[HSE] C4Ti4V (space group I4/m, no. 87), on the lattice of Ti4HfC4: calculated energy gap = 0.00 eV
[rVV10] SbS2 (space group P21): calculated energy gap = 0.90 eV
[HSE] rock-salt titanium carbide, -0.75% uniaxial strain along [001]: calculated energy gap = 0.00 eV
[MS-B86bl] CoLaMnP2 (space group I-4m2, no. 119), on the lattice of SrMnCoP2: calculated energy gap = 0.00 eV
[r2SCAN-L] Pd2Pt (space group P-3m1, no. 164): calculated energy gap = 0.00 eV
[r2SCANh] gallium niobate (GaNbO4) (space group F-43m, no. 216): calculated energy gap = 6.42 eV
[r²SCAN] Al4CoPtRh2 (space group R-3m, no. 166): calculated energy gap = 0.00 eV
[HSE] Ca2O5Sc2 (space group C2/m, no. 12): calculated energy gap = 5.09 eV
[HSE] AuCd2Zn3 (space group R-3m, no. 166): calculated energy gap = 0.00 eV
[r²SCAN] In3Mg (space group I4/mmm, no. 139): calculated energy gap = 0.00 eV
[mBEEF] LuO6Sc3 (space group R3, no. 146): calculated energy gap = 4.88 eV
[optB86b-vdW] Be2Hg2STe3 (space group Pmm2), -1% biaxial strain in the (001) plane (remark: doubtful: the gap is so narrow that the bands may be crossed or inverted): calculated energy gap = 0.09 eV
[BLYP] Cu2SrTe2 (space group I4/mmm, no. 139), +2.4% uniaxial strain along [100]: calculated energy gap = 0.54 eV
[GW (G0W0@r2SCAN)] RbGeH3 (space group P21/m): calculated energy gap = 4.44 eV
[r²SCAN] Ba6SSe3Te2 (space group C2/m, no. 12): calculated energy gap = 2.10 eV
[HSE] Al2GaN4Sc (space group P3m1, no. 156), -1.5% uniaxial strain along [0001], other dimensions held: calculated energy gap = 4.18 eV
[WC] CaCuRuSi2 (space group I-4m2): calculated energy gap = 0.00 eV
[DSH] RbNbO3 (space group R3m), on the lattice of KNbO3: calculated energy gap = 4.56 eV
[AM05] La5YAu4Zn2 (space group I4mm): calculated energy gap = 0.00 eV
[HSE] Cs3RbAu2As2 (space group Pm): calculated energy gap = 1.43 eV
[HSE] Nb3W3Mo3Mn2Fe (space group Imm2) (remark: doubtful): calculated energy gap = 0.00 eV
[HSE] GaGeZn4 (space group Pmmm, no. 47): calculated energy gap = 0.00 eV
[HSE] AlGe2Sb (space group I-42d, no. 122), +0.8% biaxial strain in the (001) plane: calculated energy gap = 0.70 eV
[HISS] Ag2BGaSSe3 (space group P1, no. 1): calculated energy gap = 2.67 eV
[PBEsol+D3(BJ)] Al5AsSb4 (space group Imm2, no. 44), at 0.5 GPa: calculated energy gap = 0.91 eV
[HSE] Ga2Hf2VZn2Zr (space group C222, no. 21): calculated energy gap = 0.00 eV
[HSE] BaLa2SnO6 (space group R3), +1.5% uniaxial strain along [0001]: calculated energy gap = 4.74 eV
[LDA (VWN)+SOC] RbNa2H3 (space group Immm): calculated energy gap = 2.75 eV
[GGA-PBEsol] BaCuFP (space group P4/nmm, no. 129), on the lattice of BaMnPF: calculated energy gap = 0.00 eV
[HISS+SOC] zinc sulfide (ZnS) (space group P42/mnm, no. 136): calculated energy gap = 4.02 eV [measured: ZnS (β (cubic)): band gap 3.6 eV (direct)]
[revTPSS] BiCuSr (space group P-6m2, no. 187): calculated energy gap = 0.00 eV
[BEEF-vdW] CuYZn (space group Cmcm, no. 63): calculated energy gap = 0.00 eV